According to r2SCAN+rVV10, Pd$_5$Pt$_3$As$_{16}$ [R$\bar{3}$] has an energy of formation of -0.45 eV/atom.
At the r2SCAN level, MgPt$_2$Ga [I4/mmm] shows an energy of formation of -0.80 eV/atom.
According to r2SCAN, Bi$_3$SnTa$_3$WO$_{16}$ [C2] has an energy of formation of -2.33 eV/atom.
At the r2SCAN level, CaLa$_2$Cu$_2$Be$_4$ [Cmmm] shows an energy of formation of 0.12 eV/atom.
At the r2SCAN level, Y$_4$InBi$_3$As [P4/nmm] shows an energy of formation of -1.08 eV/atom.
At the r2SCAN+rVV10 level, Hg$_2$P$_2$Se$_6$ [C2/c] shows an energy of formation of -0.16 eV/atom.
At the HSE06 level, CuSc$_5$O$_8$ [F$\bar{4}$3m] shows an energy of formation of -3.27 eV/atom.
At the r2SCAN+rVV10 level, Dy$_2$NF$_2$ [P$\bar{3}$m1] shows an energy of formation of -3.19 eV/atom.
According to r2SCAN, Hf$_5$Nb$_{13}$Sn$_8$C$_{12}$ [P2/m] (spin-paired calculation) has an energy of formation of -0.60 eV/atom.
According to r2SCAN, ZrBe$_2$ [P6/mmm] has an energy of formation of -0.19 eV/atom.
According to PBEsol, VAs (vanadium arsenide) [P6$_3$/mmc] has an energy of formation of -0.53 eV/atom.
At the r2SCAN level, Pr3SmPd2Sn2O14 [Pmm2] shows an energy of formation of -2.40 eV/atom.
According to HSE06, Mg2NiO3 [P4/mmm] has an energy of formation of -2.37 eV/atom.
According to r2SCAN+rVV10, NaSn$_6$Ge$_{24}$WTe$_{32}$ [R3m] has an energy of formation of -0.07 eV/atom.
At the r2SCAN+rVV10 level, MgIn2S4 [Pnma] shows an energy of formation of -1.03 eV/atom.
At the r2SCANh level, CsCa8Ga9Ta2WSi6O42 [C2] shows an energy of formation of -2.83 eV/atom.